Computed values

amorphous HfO2 surface with OH at an areal density of 6.7 nm⁻², surface O atom (bonded to 2 Hf, and to Hf of the adsorbate; 2.0 Å below the adsorbate-free surface's top heavy atom) beside the adsorbed product of the step O-H* + O-HfCl3* → (O)2HfCl2* + HCl (earlier: HfCl4 binds at O-H and loses Cl as HCl), at a coverage of 0.84/nm²
functional: r2SCAN ΔSCF on r2SCAN+rVV10 geometries
remark: its lab check passed, but had no case like this; one small patch, and a learned potential made the glass; the product may have lower forms
O 1s BE (vs. E_vac of the adsorbate-free surface, one-point calibration to experiment): 534.49 eV
O 1s relative binding energy (substrate line set to zero): 0.14 eV
initial-state contribution to the substrate-referenced oxygen 1s binding-energy shift: -0.02 eV
final-state contribution to the O 1s core-level shift relative to the substrate peak: 0.16 eV